TiMoN₂ (112̄0) (P6̄m2), t_film = 4.3 Å by PBEsol -> average DOS within approximately ±0.2 eV of the Fermi level 0.864 states/eV per atom
AcH₂ (111) (Fm3̄m), t_film = 6.7 Å by LDA (remark: doubtful) -> average DOS within approximately ±0.2 eV of the Fermi level 0.567 states/eV per atom
RuIr, film with its surfaces parallel to the (0001) planes, ~9 Å thick ({0001} of the parent hexagonal lattice), outermost Ir replaced by Ag by r2SCAN (remark: doubtful: the average over energy may be far from the value at the Fermi level itself, and can even change the other way) -> average DOS within approximately ±0.2 eV of the Fermi level 0.863 states/eV per atom
Ca2CuO3 (Immm) by PBEsol -> average DOS within approximately ±0.2 eV of the Fermi level 0.117 states/eV per atom
Co₃Ge₂ (P6̄m2) by PBE -> average DOS within approximately ±0.2 eV of the Fermi level 0.854 states/eV per atom, spin polarization near EF -26.53 %, maximum atom-resolved spin moment 0.820 Bohr magnetons
Ti₂N (R3̄m) by PBE -> average DOS within approximately ±0.2 eV of the Fermi level 0.794 states/eV per atom, average vF 3.066 10⁵ m/s
K (111) (Im3̄m), t_film = 16.6 Å by PBEsol (remark: doubtful: the k-mesh, or the interpolation on it, may be too coarse) -> average DOS within approximately ±0.2 eV of the Fermi level 0.903 states/eV per atom
PdIn₂ (010) (I4/mmm), t_film = 3.7 Å by r2SCAN -> average DOS within approximately ±0.2 eV of the Fermi level 0.485 states/eV per atom
L12 Fe₃Ni (111) (Pm3̄m), t_film = 4.0 Å by vdW-DF -> average DOS within approximately ±0.2 eV of the Fermi level 1.117 states/eV per atom, spin polarization near EF -73.81 %, maximum atom-resolved spin moment 2.687 Bohr magnetons
MoTe₂ (P2₁/m), nanosheet, 2 monolayers by PBE+D3(BJ) -> average DOS within approximately ±0.2 eV of the Fermi level 0.313 states/eV per atom
AuAlSn₂ (112̄0) (P3̄m1), t_film = 9.0 Å by PBEsol -> average DOS within approximately ±0.2 eV of the Fermi level 0.369 states/eV per atom
Ti3Pb (P63/mmc), (0001) surface, 7.1 Å film by r2SCAN -> average DOS within approximately ±0.2 eV of the Fermi level 1.686 states/eV per atom
ordered TiGe₀.₅Si₁.₅ (100) (C2), t_film = 8.4 Å by PBEsol -> average DOS within approximately ±0.2 eV of the Fermi level 0.481 states/eV per atom
Sc₂In, film with its surfaces parallel to the (101̄0) planes, thickness ~9 Å, Hf replacing the outermost Sc atoms by PBEsol -> average DOS within approximately ±0.2 eV of the Fermi level 1.213 states/eV per atom
FeB-type TiSi (010), t_film = 9.1 Å by PBEsol -> average DOS within approximately ±0.2 eV of the Fermi level 0.609 states/eV per atom
alpha-TiO (100), t_film = 9.7 Å by PBEsol -> average DOS within approximately ±0.2 eV of the Fermi level 0.510 states/eV per atom
RhSi, film with its surfaces parallel to the (010) planes, film thickness ~9 Å by PBEsol -> average DOS within approximately ±0.2 eV of the Fermi level 0.307 states/eV per atom
PtSn₄ (001) (Ccce), t_film = 9.6 Å by PBEsol -> average DOS within approximately ±0.2 eV of the Fermi level 0.569 states/eV per atom
RuRhAl₂ (110) (P4/mmm), t_film = 10.5 Å by PBEsol -> average DOS within approximately ±0.2 eV of the Fermi level 0.600 states/eV per atom
PtNiGeSi (P2₁) by PBEsol -> average DOS within approximately ±0.2 eV of the Fermi level 0.413 states/eV per atom
SnGe₄C (P3m1) by PBE+rVV10L -> average DOS within approximately ±0.2 eV of the Fermi level 0.180 states/eV per atom
WMo (Imma), (001) surface, 17.8 Å film by PBE -> average DOS within approximately ±0.2 eV of the Fermi level 0.631 states/eV per atom
SnSi₄C₃Ge₂ (112̄0) (P3m1), t_film = 6.9 Å by PBE+D3(BJ) (remark: doubtful) -> average DOS within approximately ±0.2 eV of the Fermi level 0.156 states/eV per atom
AgTiGe, film with its surfaces parallel to the (101̄0) planes, slab thickness of about 12 Å, surface indexed in the ordered cell by PBEsol -> average DOS within approximately ±0.2 eV of the Fermi level 0.834 states/eV per atom, spin polarization near EF -4.22 %, maximum atom-resolved spin moment 0.636 Bohr magnetons
NbC (110) (F4̄3m), t_film = 8.5 Å by PBEsol -> average DOS within approximately ±0.2 eV of the Fermi level 0.426 states/eV per atom
Cu5Al (C2/m), (100) surface, 19.0 Å film by PBE (remark: doubtful) -> average DOS within approximately ±0.2 eV of the Fermi level 0.303 states/eV per atom
3R-TaS2 (R3m), sheet, 2 layers by PBE+D3(BJ) -> average DOS within approximately ±0.2 eV of the Fermi level 0.738 states/eV per atom
Co₂PtAl (110) (Pmmm), t_film = 6.4 Å by PBE -> average DOS within approximately ±0.2 eV of the Fermi level 1.240 states/eV per atom, spin polarization near EF -64.72 %, maximum atom-resolved spin moment 1.484 Bohr magnetons
Co2FeSi (Fm-3m) by WC (remark: doubtful) -> average DOS within approximately ±0.2 eV of the Fermi level 0.885 states/eV per atom, spin polarization near EF -57.81 %
TiTaN (Cmmm) by PBE -> average DOS within approximately ±0.2 eV of the Fermi level 0.554 states/eV per atom
HfMoCN (112̄0) (P3m1), t_film = 8.9 Å by PBEsol -> average DOS within approximately ±0.2 eV of the Fermi level 0.585 states/eV per atom
IrNiSi₂, film with its surfaces parallel to the (010) planes, around 12 Å in thickness, indices relative to the ordered structure's axes, outermost Ir exchanged for Pt by PBE -> average DOS within approximately ±0.2 eV of the Fermi level 0.421 states/eV per atom